Computed values

With transition-state theory on r2SCAN+rVV10, we obtain for the reaction Ru(tmm)(CO)3 → Ru(tmm)(CO)2* + CO (Ru(tmm)(CO)3 = tricarbonyl(trimethylenemethane)ruthenium) at a full inhibitor layer of acetylacetone (enol) (bound by Hacac + OH* → C5H7O2* + H2O; 3.1 per nm²) on non-crystalline Ta2O5 with 4.7 surface OH groups per square nanometer (at a gas pressure of 10 Pa, in a 1.27 nm² simulation cell) (remark: not checked against measurements; an unconfirmed saddle; one patch of a glass that a learned potential made; the slab has a lower form; with estimated vibrations) an Arrhenius activation energy for reaction from the adsorbed state (250 °C) of 2.00 eV, a log10 of the prefactor of the reaction from the adsorbed state in s⁻¹ at 250 °C of 12.8, a log10(k/s⁻¹) from the adsorbed state at 250 °C of -6.5, a log10 of the reverse rate constant in s⁻¹ at 250 °C of 7.9 and a log10 of the reactive sticking coefficient at 250 °C of -18.2.